B1 RbBr, substitutional O on the Br site, site fraction 1/16 by vdW-DF-cx => total spin moment m_s of the cell 1 μ_B, largest local magnetic moment (spin contribution) 0.943 μ_B
monoclinic Ca5As4P4 (space group No. 12), substitutional Sn on the As site, site fraction 1/8 by LDA (remark: doubtful) => total spin moment m_s of the cell 0.329 μ_B, largest local magnetic moment (spin contribution) 0.100 μ_B
rhombohedral ordered GeZr0.5Ti0.5O3 (space group No. 160), substitutional Li on the Ge site (site 2 of 2), site fraction 1/6 by PBEsol+SOC (remark: doubtful) => total spin moment m_s of the cell 0.125 μ_B, largest local magnetic moment (spin contribution) 0.046 μ_B
tetragonal ordered AlP0.25As0.75 (space group No. 115), substitutional Si on the P site, site fraction 1/4 by LDA (remark: doubtful) => total spin moment m_s of the cell 0.226 μ_B, largest local magnetic moment (spin contribution) 0.091 μ_B
trigonal Al2B6N5P3 (space group No. 156), substitutional S on the P site (site 1 of 3), doped with 8.33% sulfur by r2SCAN+rVV10 (remark: doubtful: the moment doesn't fit the electron count, so bands are partly filled on this k-mesh) => total spin moment m_s of the cell 0.614 μ_B, largest local magnetic moment (spin contribution) 0.008 μ_B
trigonal Fr2LiAlF6 (space group No. 164), substitutional Ba on the Fr site, site fraction 1/6 by PBEsol (remark: doubtful) => total spin moment m_s of the cell 0.481 μ_B, largest local magnetic moment (spin contribution) 0.028 μ_B
VSe5, substitutional Ti on the vanadium site in a sheet, site fraction 1/6 by HISS => total spin moment m_s of the cell 4.935 μ_B, largest local magnetic moment (spin contribution) 1.599 μ_B
Rh2O3(II)-type Al2O3, substitutional Zr on the Al site, site fraction 1/16 by r2SCAN => total spin moment m_s of the cell 1 μ_B
JBW-type SiO2, neutral Si vacancy (site 1 of 2), cell size N_atoms = 36 by PBEsol => total spin moment m_s of the cell 3.999 μ_B, largest local magnetic moment (spin contribution) 0.743 μ_B
monoclinic ordered Sc0.25In0.125Al0.625N (space group No. 6), neutral Al vacancy (site 2 of 5), cell size N_atoms = 32 by r2SCAN => total spin moment m_s of the cell 3 μ_B, largest local magnetic moment (spin contribution) 0.632 μ_B
antiferrodistortive SrTiO3, substitutional Re on the Ti site, site fraction 1/8 by r2SCAN => total spin moment m_s of the cell 3 μ_B
orthorhombic Ba2In2O5 (space group No. 46), substitutional Pb on the In site (6-fold site), site fraction 1/8 by r2SCAN+rVV10 (remark: doubtful) => total spin moment m_s of the cell 0.111 μ_B, largest local magnetic moment (spin contribution) 0.021 μ_B
rhombohedral MgCd5Te6 (space group No. 146), neutral Cd vacancy (site 3 of 3), cell size N_atoms = 24 by r2SCAN+D3(BJ) (remark: doubtful: the moment doesn't fit the electron count, so bands are partly filled on this k-mesh) => total spin moment m_s of the cell 1.45 μ_B, largest local magnetic moment (spin contribution) 0.214 μ_B
wolframite-type NiMoO4 (space group No. 13), substitutional Fe on the Mo site, site fraction 1/4 by PBEsol (remark: not the ground state; doubtful: the moment doesn't fit the electron count, so bands are partly filled on this k-mesh) => total spin moment m_s of the cell 8.428 μ_B, largest local magnetic moment (spin contribution) 1.757 μ_B
triclinic Ag2AlAsS4 (space group No. 1), substitutional Ge on the As site, site fraction 1/4 by DSH => total spin moment m_s of the cell 1 μ_B, largest local magnetic moment (spin contribution) 0.201 μ_B
beta-HCoO2, neutral Co vacancy, cell size N_atoms = 64 by r2SCAN => total spin moment m_s of the cell 3 μ_B
ilmenite-type ZnTiO3 (space group No. 148), substitutional vanadium on the Zn site, doped with 12.5% vanadium by PBEsol => total spin moment m_s of the cell 3 μ_B, largest local magnetic moment (spin contribution) 1.814 μ_B
tetragonal ordered AlP0.8Sb0.2 (space group No. 82), substitutional Sn on the P site, site fraction 1/16 by r2SCAN+D3(BJ) => total spin moment m_s of the cell 1 μ_B, largest local magnetic moment (spin contribution) 0.154 μ_B
orthorhombic LaScO3, substitutional P on the O site (5-fold site), doped with 8.33% phosphorus by optB86b-vdW => total spin moment m_s of the cell 0.999 μ_B, largest local magnetic moment (spin contribution) 0.301 μ_B
trigonal LiNbO3, substitutional Zn on the Nb site, site fraction 1/8 by PBEsol => total spin moment m_s of the cell 3 μ_B, largest local magnetic moment (spin contribution) 0.521 μ_B
monoclinic Ag2CdSiSSe3 (space group No. 8), substitutional Sb on the Cd site, site fraction 1/4 by PBEsol (remark: doubtful) => total spin moment m_s of the cell 0.250 μ_B, largest local magnetic moment (spin contribution) 0.073 μ_B
Cr3Mn3O8 (space group C2/m), neutral O vacancy (site 2 of 3), 28-atom cell by PBEsol (remark: not the ground state; doubtful: the moment doesn't fit the electron count, so bands are partly filled on this k-mesh) => total spin moment m_s of the cell 45.78 μ_B, largest local magnetic moment (spin contribution) 4.060 μ_B
rhombohedral Ba3SeF3 (space group No. 148), substitutional As on the Se site, site fraction 1/4 by r2SCAN => total spin moment m_s of the cell 0.997 μ_B, largest local magnetic moment (spin contribution) 0.014 μ_B
ilmenite NiTiO3 (space group R-3), V substituting for Ni, 1 in 8 by r2SCAN => total spin moment m_s of the cell 17 μ_B, largest local magnetic moment (spin contribution) 2.307 μ_B
orthorhombic Pb3O4 (space group No. 55), substitutional vanadium on the Pb site (site 1 of 2), site fraction 1/12 by r2SCAN+rVV10 (remark: doubtful) => total spin moment m_s of the cell 0.500 μ_B, largest local magnetic moment (spin contribution) 0.279 μ_B
chalcopyrite CuAlSe2 (space group I-42d), Pt substituting for Cu, 1 in 8 by PBEsol (remark: doubtful) => total spin moment m_s of the cell 0.006 μ_B, largest local magnetic moment (spin contribution) 0.001 μ_B
tetragonal KSb4F13 (space group No. 82), neutral Sb vacancy, cell size N_atoms = 36 by r2SCAN+D3(BJ)-ATM => total spin moment m_s of the cell 1 μ_B, largest local magnetic moment (spin contribution) 0.167 μ_B
n = 2 Ruddlesden–Popper Sr3Ti2O7, substitutional Mg on the Ti site, site fraction 1/8 by optB88-vdW => total spin moment m_s of the cell 2 μ_B, largest local magnetic moment (spin contribution) 0.294 μ_B
3R-CuInO2, substitutional W on the Cu site, site fraction 1/7 by AM05 (remark: doubtful) => total spin moment m_s of the cell 1.074 μ_B
BeTe (space group F-43m), Co substituting for Be, 1 in 16 by EV93 => total spin moment m_s of the cell 3.001 μ_B, largest local magnetic moment (spin contribution) 2.178 μ_B
rhombohedral MgCrF6 (space group No. 148), substitutional In on the Cr site, site fraction 1/4 by LDA+U => total spin moment m_s of the cell 5 μ_B, largest local magnetic moment (spin contribution) 1.758 μ_B
SnPtS4 (space group P3m1), P substituting for S (site 2 of 4), 1 in 16 by r2SCAN => total spin moment m_s of the cell 0.938 μ_B, largest local magnetic moment (spin contribution) 0.187 μ_B